Ca4Te3O [Pm-3m, No. 221]; PET-MAD-S 1.6 (machine-learned potential) (remark: doubtful: the cell and its end members may not have kept one structure); formation energy referenced to the Fm-3m phases of CaO and CaTe 426.7 meV per atom
Ca4TeO3 [Pm-3m]; PET-MAD-S 1.6 (machine-learned potential) (remark: doubtful: the cell and its end members may not have kept one structure); formation energy referenced to the Fm-3m phases of CaO and CaTe 704.1 meV per atom
Ca2TeO [P4/mmm]; r2SCAN (remark: doubtful: the cell and its end members may not have kept one structure); formation energy referenced to the Fm-3m phases of CaO and CaTe 725.9 meV per atom